Relaxed structures from a DFT study of Cu on Ga's site at the P core of the Lomer edge dislocation in GaP (F-43m)

They can include metastable forms and reference structures, such as a clean host or a free molecule. Learned potentials proposed many of the starting structures, and made any amorphous part.

The defect in the dipole's cell (CuGa279P280), relaxed in r2SCAN:
560
Lattice="19.1433 -19.3605 -1.9294 19.1434 19.3605 1.9258 0 0 15.4207" pbc="T T T"
Ga 19.161 -17.297 -0.01
P 17.36 -15.858 -0.005
P 21.184 -15.918 -0.006
Ga 19.665 -11.771 -0.006
Ga 23.502 -11.805 -0.005
Ga 15.912 -11.677 -0.007
Ga 12.148 -11.512 -0.006
P 25.498 -10.458 -0.003
P 21.601 -10.388 -0.005
P 10.207 -10.252 -0.002
P 14.078 -10.259 -0.005
P 17.822 -10.338 -0.006
Ga 8.286 -6.416 0.001
Ga 12.126 -6.414 -0.004
Ga 15.885 -6.308 -0.006
Ga 19.61 -6.222 -0.004
Ga 23.473 -6.202 -0.003
Ga 27.412 -6.108 -0.003
Ga 31.319 -6.115 -0.002
P 10.204 -5.165 0
P 6.45 -5.022 0.002
P 13.961 -5.022 -0.004
P 17.669 -4.84 -0.003
P 21.482 -4.826 -0.003
P 25.373 -4.766 -0.003
P 33.333 -4.762 -0.002
P 29.367 -4.643 -0.003
Ga 8.993 -1.196 0.002
Ga 11.421 -1.197 0.001
Ga 5.321 -0.787 0
Ga 15.098 -0.791 -0.001
Ga 1.456 -0.706 0
Ga 18.956 -0.713 -0.001
Ga 22.847 -0.665 -0.002
Ga 26.824 -0.557 -0.003
Cu 31.962 -0.553 -0.002
Ga 35.814 -0.636 -0.003
P 31.546 -1.874 1.846
P 18.772 -18.643 1.919
Ga 21.399 -14.553 1.921
Ga 17.585 -14.51 1.919
P 23.41 -13.205 1.922
P 19.545 -13.137 1.923
P 15.829 -12.999 1.92
Ga 10.208 -8.965 1.925
Ga 14.077 -8.968 1.922
Ga 17.835 -8.999 1.921
Ga 21.613 -8.997 1.923
Ga 25.498 -9.021 1.923
P 8.269 -7.704 1.929
P 12.143 -7.702 1.924
P 15.953 -7.623 1.922
P 19.699 -7.592 1.923
P 23.541 -7.611 1.923
P 27.425 -7.562 1.922
Ga 10.203 -3.889 1.928
Ga 6.565 -3.715 1.931
Ga 13.847 -3.713 1.922
Ga 17.48 -3.484 1.924
Ga 21.305 -3.45 1.924
Ga 25.26 -3.359 1.922
Ga 33.403 -3.341 1.926
Ga 29.466 -3.195 1.935
P 8.448 -2.433 1.929
P 11.96 -2.438 1.932
P 4.909 -2.125 1.927
P 15.506 -2.129 1.927
P 19.295 -2.063 1.926
P 23.159 -2.031 1.924
P 35.527 -2.029 1.917
P 27.184 -1.927 1.919
Ga 7.866 1.833 1.927
Ga 12.551 1.828 1.929
Ga 3.886 2.015 1.925
Ga 16.529 2.012 1.928
Ga 20.393 2.061 1.926
Ga 24.181 2.12 1.922
Ga 34.529 2.096 1.869
Ga 30.991 2.524 1.852
Ga 27.702 2.577 1.911
P 10.208 2.981 1.927
P 5.994 3.326 1.924
P 14.422 3.323 1.93
P 18.374 3.44 1.929
P 22.195 3.497 1.928
P 25.758 3.779 1.928
P 32.932 3.751 1.916
P 29.365 4.114 1.923
Ga 8.274 7.418 1.927
Ga 12.144 7.417 1.928
Ga 16.057 7.554 1.929
Ga 19.893 7.589 1.929
Ga 23.642 7.692 1.928
Ga 27.411 7.851 1.925
P 10.209 8.88 1.927
P 14.063 8.901 1.928
P 17.958 8.97 1.929
P 21.731 9.027 1.929
P 25.478 9.102 1.928
Ga 19.942 13.145 1.928
Ga 23.669 13.053 1.929
Ga 16.08 13.165 1.928
P 18.072 14.538 1.927
P 21.886 14.524 1.927
Ga 19.156 -17.303 3.847
P 17.352 -15.868 3.847
P 21.178 -15.921 3.848
Ga 19.664 -11.773 3.85
Ga 23.501 -11.806 3.85
Ga 15.911 -11.677 3.847
Ga 12.149 -11.512 3.85
P 14.078 -10.258 3.85
P 17.821 -10.338 3.849
Ga 15.884 -6.308 3.849
P 25.368 -4.768 3.849
P 33.338 -4.777 3.85
P 29.354 -4.665 3.849
Ga 35.835 -0.669 3.838
Ga 26.806 -0.579 3.839
Ga 31.883 -0.627 3.805
P 34.019 0.79 3.83
P 28.235 1.301 3.845
P 30.475 1.29 3.836
Ga 33.037 5.073 3.835
Ga 29.354 5.357 3.843
P 31.285 6.572 3.849
P 25.496 -10.459 3.85
P 21.599 -10.389 3.85
P 10.208 -10.252 3.853
Ga 8.286 -6.416 3.856
Ga 12.126 -6.414 3.851
Ga 19.608 -6.223 3.851
Ga 23.469 -6.204 3.85
Ga 27.397 -6.124 3.853
Ga 31.319 -6.127 3.858
P 10.204 -5.165 3.856
P 6.451 -5.022 3.858
P 13.96 -5.023 3.851
P 17.669 -4.84 3.852
P 21.48 -4.827 3.852
Ga 8.993 -1.194 3.858
Ga 11.419 -1.195 3.857
Ga 5.316 -0.787 3.855
Ga 15.099 -0.791 3.854
Ga 1.45 -0.709 3.852
Ga 18.957 -0.713 3.853
Ga 22.847 -0.668 3.85
P 7.423 0.51 3.853
P 12.993 0.506 3.858
P 3.511 0.668 3.851
P 16.901 0.666 3.855
P 20.778 0.715 3.854
P 24.666 0.79 3.851
Ga 10.208 4.453 3.855
Ga 6.157 4.714 3.852
Ga 14.258 4.711 3.857
Ga 18.158 4.807 3.856
Ga 21.974 4.853 3.855
Ga 25.658 5.095 3.852
P 8.25 5.966 3.854
P 12.166 5.965 3.855
P 16.148 6.153 3.857
P 20.013 6.221 3.857
P 23.72 6.371 3.856
P 27.422 6.573 3.852
Ga 10.212 10.33 3.855
Ga 14.065 10.338 3.856
Ga 17.944 10.363 3.856
Ga 21.719 10.367 3.857
Ga 25.479 10.393 3.855
P 16.019 11.749 3.854
P 23.602 11.738 3.857
P 12.14 11.795 3.855
P 19.856 11.773 3.855
Ga 18.237 15.921 3.852
Ga 22.075 15.882 3.855
P 20.259 17.301 3.851
P 18.772 -18.645 5.779
Ga 21.396 -14.555 5.777
Ga 17.578 -14.516 5.778
P 23.407 -13.206 5.777
P 19.54 -13.142 5.776
P 15.831 -12.995 5.778
Ga 10.208 -8.965 5.781
Ga 14.077 -8.968 5.778
Ga 17.833 -9 5.777
Ga 21.611 -8.998 5.777
Ga 25.493 -9.027 5.779
P 8.269 -7.704 5.783
P 12.143 -7.702 5.779
P 15.953 -7.623 5.777
P 19.697 -7.593 5.778
P 23.539 -7.612 5.778
P 27.42 -7.57 5.779
Ga 10.203 -3.888 5.782
Ga 6.565 -3.714 5.786
Ga 13.846 -3.713 5.778
Ga 17.479 -3.484 5.779
Ga 21.302 -3.451 5.779
Ga 25.244 -3.371 5.777
Ga 33.454 -3.38 5.776
Ga 29.369 -3.239 5.778
P 8.448 -2.433 5.785
P 11.961 -2.437 5.787
P 4.908 -2.125 5.782
P 15.505 -2.129 5.782
P 19.294 -2.063 5.781
P 23.156 -2.031 5.78
P 35.537 -2.03 5.776
P 27.165 -1.928 5.777
P 31.537 -1.93 5.782
Ga 7.863 1.832 5.781
Ga 12.551 1.828 5.784
Ga 3.881 2.014 5.78
Ga 16.53 2.012 5.783
Ga 20.395 2.059 5.781
Ga 24.183 2.117 5.778
Ga 34.511 2.102 5.759
Ga 27.705 2.572 5.772
Ga 30.998 2.56 5.762
P 10.207 2.98 5.782
P 5.99 3.325 5.779
P 14.423 3.323 5.785
P 18.376 3.439 5.784
P 22.197 3.495 5.783
P 25.761 3.775 5.78
P 32.938 3.77 5.774
P 29.355 4.122 5.777
Ga 8.272 7.416 5.781
Ga 12.144 7.415 5.783
Ga 16.058 7.552 5.784
Ga 19.894 7.588 5.784
Ga 23.642 7.692 5.783
Ga 27.411 7.852 5.779
P 10.208 8.877 5.781
P 14.063 8.899 5.783
P 17.959 8.969 5.784
P 21.732 9.028 5.785
P 25.479 9.102 5.782
Ga 19.944 13.143 5.782
Ga 23.67 13.054 5.784
Ga 16.088 13.153 5.785
P 18.074 14.537 5.78
P 21.887 14.524 5.782
Ga 19.156 -17.304 7.711
P 17.352 -15.868 7.708
P 21.177 -15.921 7.705
Ga 19.663 -11.773 7.704
Ga 23.499 -11.808 7.705
Ga 15.91 -11.677 7.708
Ga 12.149 -11.511 7.709
P 25.494 -10.462 7.706
P 21.599 -10.39 7.704
P 10.208 -10.252 7.709
P 14.078 -10.258 7.706
P 17.821 -10.338 7.705
Ga 8.286 -6.416 7.711
Ga 12.126 -6.414 7.707
Ga 15.884 -6.309 7.705
Ga 19.607 -6.223 7.706
Ga 23.465 -6.207 7.707
Ga 27.388 -6.133 7.707
Ga 31.319 -6.135 7.708
P 10.204 -5.165 7.71
P 6.45 -5.022 7.713
P 13.96 -5.023 7.706
P 17.668 -4.84 7.707
P 21.479 -4.827 7.707
P 25.365 -4.771 7.707
P 33.337 -4.776 7.709
P 29.35 -4.668 7.708
Ga 8.993 -1.193 7.713
Ga 11.419 -1.194 7.712
Ga 5.316 -0.787 7.71
Ga 15.099 -0.791 7.709
Ga 1.451 -0.711 7.71
Ga 18.958 -0.714 7.709
Ga 22.846 -0.67 7.708
Ga 35.844 -0.674 7.707
Ga 26.8 -0.581 7.708
Ga 31.901 -0.589 7.708
P 7.421 0.51 7.708
P 12.993 0.506 7.713
P 3.51 0.667 7.707
P 16.902 0.665 7.711
P 20.779 0.715 7.71
P 24.666 0.789 7.709
P 34.028 0.79 7.706
P 28.232 1.3 7.707
P 30.472 1.298 7.707
Ga 10.207 4.452 7.71
Ga 6.154 4.713 7.707
Ga 14.258 4.71 7.712
Ga 18.159 4.806 7.711
Ga 21.975 4.852 7.71
Ga 25.661 5.092 7.708
Ga 33.039 5.082 7.705
Ga 29.353 5.36 7.706
P 8.248 5.965 7.708
P 12.165 5.964 7.71
P 16.149 6.152 7.712
P 20.015 6.22 7.711
P 23.722 6.369 7.71
P 27.421 6.574 7.708
P 31.284 6.574 7.705
Ga 10.209 10.323 7.711
Ga 14.068 10.332 7.712
Ga 17.947 10.359 7.712
Ga 21.719 10.367 7.712
Ga 25.48 10.393 7.71
P 16.022 11.743 7.711
P 23.603 11.739 7.711
P 12.139 11.786 7.711
P 19.856 11.773 7.711
Ga 18.248 15.912 7.707
Ga 22.075 15.881 7.71
P 20.259 17.301 7.707
P 18.771 -18.643 9.639
Ga 21.399 -14.553 9.633
Ga 17.584 -14.51 9.637
P 23.409 -13.205 9.633
P 19.544 -13.137 9.631
P 15.828 -12.998 9.635
Ga 10.208 -8.965 9.637
Ga 14.076 -8.968 9.634
Ga 17.834 -8.999 9.632
Ga 21.611 -8.999 9.633
Ga 25.493 -9.027 9.634
P 8.269 -7.704 9.638
P 12.143 -7.702 9.635
P 15.953 -7.623 9.633
P 19.698 -7.592 9.633
P 23.539 -7.612 9.635
P 27.42 -7.57 9.636
Ga 10.203 -3.888 9.637
Ga 6.566 -3.715 9.641
Ga 13.847 -3.714 9.633
Ga 17.479 -3.484 9.635
Ga 21.302 -3.452 9.636
Ga 25.244 -3.372 9.637
Ga 33.454 -3.38 9.641
Ga 29.369 -3.239 9.638
P 8.447 -2.433 9.639
P 11.961 -2.437 9.641
P 4.908 -2.125 9.638
P 15.506 -2.129 9.637
P 19.294 -2.063 9.637
P 23.156 -2.031 9.637
P 35.537 -2.03 9.639
P 27.165 -1.928 9.638
P 31.536 -1.929 9.634
Ga 7.863 1.832 9.636
Ga 12.551 1.828 9.639
Ga 3.881 2.014 9.636
Ga 16.53 2.012 9.638
Ga 20.395 2.059 9.638
Ga 24.182 2.117 9.64
Ga 27.705 2.572 9.641
P 10.207 2.98 9.637
P 5.99 3.325 9.634
P 14.423 3.323 9.64
P 18.376 3.439 9.639
P 22.197 3.495 9.638
P 25.761 3.775 9.636
P 32.938 3.77 9.636
P 29.354 4.122 9.636
Ga 8.271 7.414 9.636
Ga 12.144 7.413 9.638
Ga 16.059 7.55 9.639
Ga 19.895 7.587 9.639
Ga 23.642 7.692 9.637
Ga 27.411 7.852 9.636
P 10.207 8.874 9.637
P 14.064 8.896 9.638
P 17.96 8.967 9.639
P 21.732 9.027 9.639
P 25.479 9.102 9.637
Ga 16.092 13.149 9.638
Ga 19.945 13.142 9.639
Ga 23.67 13.053 9.64
P 18.075 14.537 9.638
P 21.887 14.524 9.638
Ga 34.51 2.103 9.652
Ga 30.998 2.561 9.651
Ga 19.16 -17.297 11.568
P 17.359 -15.858 11.56
P 21.183 -15.918 11.56
Ga 19.665 -11.772 11.559
Ga 23.501 -11.806 11.561
Ga 15.912 -11.677 11.563
Ga 12.148 -11.512 11.565
P 25.497 -10.459 11.563
P 21.6 -10.388 11.56
P 10.207 -10.252 11.564
P 14.078 -10.259 11.561
P 17.822 -10.337 11.56
Ga 8.286 -6.416 11.566
Ga 12.126 -6.414 11.562
Ga 15.885 -6.309 11.56
Ga 19.609 -6.223 11.561
Ga 23.469 -6.204 11.563
Ga 27.396 -6.125 11.562
Ga 31.319 -6.127 11.559
P 10.204 -5.165 11.565
P 6.45 -5.023 11.568
P 13.961 -5.023 11.562
P 17.669 -4.84 11.562
P 21.48 -4.827 11.563
P 25.368 -4.768 11.566
P 33.337 -4.774 11.569
P 29.354 -4.665 11.566
Ga 8.993 -1.194 11.567
Ga 11.419 -1.196 11.566
Ga 5.317 -0.787 11.566
Ga 15.099 -0.791 11.564
Ga 1.45 -0.709 11.568
Ga 18.957 -0.713 11.565
Ga 22.847 -0.668 11.567
Ga 35.834 -0.668 11.576
Ga 26.805 -0.579 11.576
Ga 31.881 -0.626 11.61
P 7.423 0.511 11.563
P 12.992 0.506 11.568
P 3.511 0.668 11.563
P 16.901 0.666 11.566
P 20.778 0.715 11.566
P 24.666 0.79 11.567
P 34.019 0.791 11.582
P 28.235 1.302 11.567
P 30.475 1.292 11.577
Ga 10.207 4.452 11.565
Ga 6.155 4.713 11.563
Ga 14.258 4.71 11.567
Ga 18.159 4.806 11.567
Ga 21.974 4.853 11.566
Ga 25.658 5.095 11.564
Ga 33.036 5.073 11.575
Ga 29.353 5.358 11.569
P 8.249 5.965 11.564
P 12.165 5.964 11.566
P 16.148 6.152 11.568
P 20.014 6.221 11.567
P 23.72 6.372 11.564
P 27.421 6.574 11.563
P 31.284 6.572 11.562
Ga 10.209 10.323 11.564
Ga 14.067 10.332 11.565
Ga 17.947 10.36 11.566
Ga 21.72 10.366 11.567
Ga 25.479 10.393 11.566
P 16.021 11.743 11.566
P 23.602 11.738 11.567
P 12.139 11.786 11.565
P 19.856 11.772 11.567
Ga 18.248 15.912 11.568
Ga 22.076 15.881 11.566
P 20.259 17.301 11.565
P 18.781 -18.642 13.489
Ga 21.401 -14.552 13.488
Ga 17.588 -14.508 13.488
P 23.411 -13.204 13.488
P 19.547 -13.135 13.487
P 15.83 -12.998 13.488
Ga 10.207 -8.965 13.491
Ga 14.077 -8.968 13.488
Ga 17.835 -8.999 13.487
Ga 21.613 -8.997 13.488
Ga 25.498 -9.021 13.491
P 8.268 -7.704 13.494
P 12.143 -7.702 13.49
P 15.953 -7.623 13.488
P 19.699 -7.592 13.489
P 23.541 -7.611 13.49
P 27.425 -7.562 13.493
Ga 10.203 -3.889 13.493
Ga 6.566 -3.715 13.496
Ga 13.847 -3.713 13.488
Ga 17.48 -3.484 13.49
Ga 21.305 -3.45 13.491
Ga 25.26 -3.359 13.493
Ga 33.403 -3.338 13.493
Ga 29.464 -3.196 13.48
P 8.447 -2.433 13.494
P 11.961 -2.438 13.496
P 4.909 -2.125 13.493
P 15.506 -2.129 13.492
P 19.295 -2.063 13.492
P 23.159 -2.031 13.492
P 35.527 -2.028 13.498
P 27.183 -1.927 13.495
Ga 7.866 1.833 13.491
Ga 12.551 1.828 13.495
Ga 3.885 2.015 13.491
Ga 16.529 2.012 13.493
Ga 20.393 2.06 13.493
Ga 24.181 2.12 13.496
Ga 34.528 2.096 13.544
Ga 27.702 2.578 13.502
P 10.208 2.98 13.493
P 5.993 3.326 13.49
P 14.421 3.323 13.496
P 18.374 3.44 13.495
P 22.195 3.496 13.493
P 25.758 3.78 13.489
P 32.931 3.752 13.493
P 29.362 4.116 13.489
Ga 8.273 7.416 13.492
Ga 12.144 7.415 13.493
Ga 16.057 7.552 13.495
Ga 19.893 7.589 13.495
Ga 23.642 7.692 13.493
Ga 27.411 7.851 13.492
P 10.208 8.878 13.493
P 14.063 8.899 13.494
P 17.958 8.97 13.495
P 21.731 9.027 13.494
P 25.478 9.102 13.493
Ga 19.944 13.143 13.495
Ga 23.67 13.052 13.495
Ga 16.087 13.155 13.493
P 18.074 14.537 13.496
P 21.887 14.524 13.493
P 31.543 -1.871 13.57
Ga 30.989 2.528 13.561
P 7.426 0.511 15.418
P 12.992 0.506 15.423
P 3.517 0.668 15.418
P 16.9 0.666 15.421
P 20.776 0.716 15.42
P 24.664 0.791 15.419
P 33.981 0.772 15.417
P 30.492 1.179 15.415
P 28.251 1.314 15.416
Ga 10.208 4.453 15.42
Ga 6.157 4.714 15.418
Ga 14.258 4.711 15.422
Ga 18.158 4.807 15.422
Ga 21.973 4.854 15.421
Ga 25.658 5.093 15.419
Ga 33.039 5.072 15.415
Ga 29.351 5.354 15.417
P 8.25 5.967 15.42
P 12.166 5.966 15.421
P 16.148 6.153 15.423
P 20.012 6.222 15.423
P 23.72 6.371 15.421
P 27.42 6.573 15.419
P 31.284 6.57 15.416
Ga 10.212 10.33 15.42
Ga 14.065 10.338 15.421
Ga 17.944 10.364 15.423
Ga 21.719 10.366 15.422
Ga 25.479 10.392 15.421
P 16.019 11.749 15.423
P 23.602 11.738 15.422
P 12.14 11.795 15.421
P 19.856 11.772 15.422
Ga 18.238 15.922 15.423
Ga 22.076 15.882 15.421
P 20.259 17.301 15.42
